DFT results

r2SCAN on r2SCAN+rVV10 geometries run on adsorbate-free Al(111), surface Al atom (bonded to 8 Al, and to Pt of the adsorbate; level with the adsorbate-free surface's top heavy atom) beside reacted Pt(MeCp)Me3 (split into C3H9Pt (on Al) and C6H7 (on Al)), adsorbed at a surface density of 0.91 × 10¹⁴ per cm² (remark: other products may be lower) finished: net Bader charge of the aluminum atom in the ground state = 0.55 e, atoms-in-molecules (AIM) charge on Al with the core vacancy present and its charge counted = -0.88 e
DFT-LDA run on polar orthorhombic (Pca21) ZrO2 with Be on 3.12% of the cation sites and compensating vacancies on 1.56% of the O sites, (111) film at 0% biaxial strain, one quasi-random Zr31BeO63 cell, uniform polarization reversal with the polar and spacer layers swapping roles (remark: not checked against measurements) finished: energy barrier to polarisation reversal, ΔE_b = 20.1 meV per formula unit, energy of the switched state relative to the initial state, with the dopant sites unchanged = -6.7 meV per formula unit, spontaneous polarization P_s (half the switched charge along c) = 48.9 μC/cm2
r²SCAN run on V_O–F complex near the m-HfO2(001)/a-SiO2 interface, 1.5 Å from interface 1 in m-HfO2 (remark: one site in one model; a lower state of another sort isn't counted; not checked against measurements) finished: binding energy (positive if bound) relative to a free F atom (Fermi level at the VBM of monoclinic HfO2) = 4.94 eV, binding energy (positive if bound) relative to a free F atom (Fermi level at mid-gap of monoclinic HfO2) = 7.23 eV
HSE06 ΔSCF on r2SCAN geometries run on non-crystalline InGaZnO4 formed by cooling at 3 kelvin per picosecond, nearest metal to an H on metal at an O vacancy holding one H (charge -1; with two electrons trapped on metals) (remark: not checked against measurements; a learned potential made the glass; most sites may ionize in a larger cell; some sites include a lasting rearrangement of the glass; most sites are probably less stable than at charge +1) finished: Ga 2p ΔBE spread (1σ over the 7 selected sites that are Ga) = 0.31 eV